Computed values

HSE run on SrSn4Se2S3 (Immm, No. 71) finished: calculated electronic band gap = 0.5 eV
rVV10 run on Sn2O3 (R-3), +2.4% biaxial strain in the (0001) plane, other dimensions held finished: E_strained − E_unstrained = 11.32 meV atom⁻¹, ⟨σ∥⟩ (tension positive) = 4.167 GPa
r²SCAN run on PtGe2 (Fm-3m), on the lattice of PtSn2 finished: average distance from each atom to its closest neighbor = 2.804 Å, average distance from the Ge site to its 4 nearest neighbors = 2.804 Å
GGA-PBEsol run on InBiO4 (P2/c, No. 13), (001)-plane biaxial strain: +3% (remark: without LO-TO splitting) finished: top zone-centre optical mode = 606 cm⁻¹
HSE run on Sr2BiH2 (I4/mmm) finished: electronic DOS in a window of about ±0.4 eV centered on the Fermi energy = 0.133 states/eV per atom
HSE run on SnCO2Cl (C2/m, No. 12) finished: calculated smallest direct gap = 3.521 eV
GGA-PBEsol run on In3GaPSb3 (Pm, No. 6), +1.5% shear, axes [001] and [010] finished: minimum optical phonon frequency ω_min at the Γ point (imaginary modes negative) = 25.64 cm⁻¹
r²SCAN run on Zn3WN4 (I-42m), -3% biaxial strain in the (100) plane, other dimensions held (remark: doubtful: two programs disagree under PBEsol) finished: E_strained − E_unstrained = 26.63 meV atom⁻¹